First-principles data

Zr3Ni3Sb4 in I-43d by strained cells' stresses (r2SCAN) => P-wave modulus M as provided to AMSET 220 GPa
MgZn4Te5 in I-4, temperature: 900, bands: hse06, carriers: electrons, doping: 19 by strained cells' stresses (r2SCAN+rVV10) => P-wave modulus M as provided to AMSET 78 GPa
Y2SeS2 in Immm by strained cells' stresses (r2SCAN+rVV10) => P-wave modulus M as provided to AMSET 94 GPa
Na3AlP2 in Ibam by strained cells' stresses (r2SCAN) => P-wave modulus M as provided to AMSET 53 GPa
MgZnSi2Sb4 in I-4 by strained cells' stresses (r2SCAN) => P-wave modulus M as provided to AMSET 89 GPa
GeTe (germanium(II) telluride) in Pnma by strained cells' stresses (r2SCAN+D4) => P-wave modulus M as provided to AMSET 41 GPa
CsInI2 in P2_1/c by strained cells' stresses (r2SCAN+rVV10) => P-wave modulus M as provided to AMSET 18 GPa
Mg3SeS2 in C2/c, temperature: 900, bands: hse06, carriers: holes, doping: 19 by strained cells' stresses (r2SCAN) => P-wave modulus M as provided to AMSET 147 GPa
HgZn3Te4 in Pmn2_1 by strained cells' stresses (r2SCAN+rVV10) => P-wave modulus M as provided to AMSET 78 GPa
monoclinic Cu2SiS3 in Cc by strained cells' stresses (r2SCAN+rVV10) => P-wave modulus M as provided to AMSET 145 GPa
CdGa4As4Se in R3m by strained cells' stresses (r2SCAN) => P-wave modulus M as provided to AMSET 118 GPa
Ba3In2O6 in I4/mmm by strained cells' stresses (r2SCAN) => P-wave modulus M as provided to AMSET 156 GPa
LuZn3N3 in P6_3/mmc by strained cells' stresses (r2SCAN) => P-wave modulus M as provided to AMSET 256 GPa
Bi2Te2Se in R-3m, temperature: 600, bands: hse06, carriers: holes, doping: 19 by strained cells' stresses (r2SCAN+rVV10) => P-wave modulus M as provided to AMSET 54 GPa
NaInCl3 in P2_1, temperature: 900, bands: hse06, carriers: electrons, doping: 19 by strained cells' stresses (r2SCAN) => P-wave modulus M as provided to AMSET 34 GPa
CuAlSeS in I2_12_12_1 by strained cells' stresses (r2SCAN) => P-wave modulus M as provided to AMSET 127 GPa
Na2Ga2GeS6 in Fdd2 by strained cells' stresses (r2SCAN) => P-wave modulus M as provided to AMSET 42 GPa
BiSb3Te6 in Pm by strained cells' stresses (r2SCAN+rVV10) => P-wave modulus M as provided to AMSET 55 GPa
Ba3(BO3)As in P63/mmc by strained cells' stresses (r2SCAN+rVV10) => P-wave modulus M as provided to AMSET 92 GPa
nitratine (nitrate of soda) by strained cells' stresses (r2SCAN+rVV10) => P-wave modulus M as provided to AMSET 59 GPa
Sr3(BO3)As in P6_3/mmc, temperature: 900, bands: hse06, carriers: holes, doping: 19 by strained cells' stresses (r2SCAN+rVV10) => P-wave modulus M as provided to AMSET 118 GPa
BiSbTeSe2 in R3m by strained cells' stresses (r2SCAN+rVV10) => P-wave modulus M as provided to AMSET 61 GPa
Bi4Te3Se3 in R3m, temperature: 600, bands: hse06, carriers: holes, doping: 19 by strained cells' stresses (r2SCAN+rVV10) => P-wave modulus M as provided to AMSET 57 GPa
LiCuGa2Te4 in I-4 by strained cells' stresses (r2SCAN) => P-wave modulus M as provided to AMSET 69 GPa